- Fm-3m GeTe(110) on I-42d CuInS2(101): r2SCAN+rVV10 separation work 0.539 J/m2, smallest cross-interface atomic separation 2.42 Å, interface dipole -0.630 eV
- YScO3(001) (Pnma) grown on KTaO3(110) (Pm-3m): r2SCAN+rVV10 separation work 2.91 J/m2, smallest cross-interface atomic separation 1.99 Å, interface dipole -0.362 eV
- AuSn4(010) (Ccce) grown on TiN(100) (Fm-3m): r2SCAN+rVV10 separation work 0.956 J/m2, smallest cross-interface atomic separation 2.92 Å, contact potential difference (CPD) 1.59 eV
- R-3m RbSmO2(0001) on P63mc ZnO(10-10): r2SCAN+rVV10 separation work 0.372 J/m2, smallest cross-interface atomic separation 3.00 Å, interface dipole -2.78 eV